Simulation summary

CdCl4²⁻ ion in water solution, tetrahedral coordination, spin singlet / B3LYP-D4/C-PCM with 12 explicit outer waters / mean bond length from Cd to Cl: 2.527 Å / number of hydrogen bonds donated to the outer waters: 0.00 / number of hydrogen bonds accepted from the outer waters: 10